Crystal  Symmetry  System  Functional  Result
YCr6Ge6  Amm2  (011) surface, ending in 2 Ge over Y and, on the other side, ending in 2 Ge over 2 Cr  r2SCAN  γ_avg 1.26 J/m2; directionally averaged mean tensile surface stress f 0.2 N/m
LaRhIrGe2(001)  P4/nmm, tetragonal  top layer Ge, then 2 Rh and, on the other side, top layer La, then Ir  r2SCAN  γ_avg 1.38 J/m2; directionally averaged mean tensile surface stress f 1.3 N/m
Mg2NiCu3  R-3m  (0001) surface, ending in 3 Cu over Mg and, on the other side, ending in Mg over Ni  r2SCAN  γ_avg 1.51 J/m2; directionally averaged mean tensile surface stress f 0.1 N/m
Zn2NiO4(011)  Imma, orthorhombic  top layer 2 O (out of 3 O), then Zn and, on the other side, top layer O (out of 3 O), then O, Zn2Ni, O, 3 O and Zn  r2SCAN  γ_avg 1.58 J/m2; directionally averaged mean tensile surface stress f 1.8 N/m
CaCu5-type YFe5(0001)  P6/mmm, hexagonal  top layer 3 Fe, then YFe2 and, on the other side, top layer YFe2, then 3 Fe  r2SCAN  γ_avg 2.09 J/m2; directionally averaged mean tensile surface stress f 0.7 N/m
CaCuRhO4  Imma  (011) surface, ending in half a plane of O over 2 O and, on the other side, ending in half a plane of O over O and Cu2Rh  r2SCAN  γ_avg 1.47 J/m2; directionally averaged mean tensile surface stress f 1.2 N/m
In2SnTe(101)  I-42d, tetragonal  top layer a half-occupied layer of In, then Sn and, on the other side, top layer a half-occupied layer of In, then Te  r2SCAN+rVV10  γ_avg 0.55 J/m2; directionally averaged mean tensile surface stress f 0.8 N/m
Sr3NF3(100)  Pm-3m, cubic  top layer SrF2, then Sr2NF and, on the other side, top layer Sr2NF, then SrF2  r2SCAN  γ_avg 0.45 J/m2; depth of empty surface states below the conduction band minimum 0.57 eV; directionally averaged mean tensile surface stress f 1.1 N/m
RuIrPdPt  P4mm  (101) surface, ending in half a plane of Ru over Pt and, on the other side, ending in half a plane of Ru over Ir  r2SCAN  γ_avg 2.47 J/m2; directionally averaged mean tensile surface stress f 3.2 N/m
TiVO3(10-11)  R3c, rhombohedral  top layer a half-occupied layer of O, then V, O and Ti and, on the other side, top layer a half-occupied layer of O, then O and Ti  r2SCAN+U  γ_avg 1.97 J/m2; directionally averaged mean tensile surface stress f -0.8 N/m
Sm-123 (Ba2SmCu3O7)  -  (001) face, top layer Ba, then O and, on the other side, top layer Cu, then 2 O  r2SCAN  γ_avg 0.80 J/m2; directionally averaged mean tensile surface stress f 1.7 N/m
UCu2Ge2(101)  I4/mmm, tetragonal  top layer Cu, then Ge and, on the other side, top layer U, then Cu  r2SCAN  γ_avg 1.55 J/m2; directionally averaged mean tensile surface stress f 0.6 N/m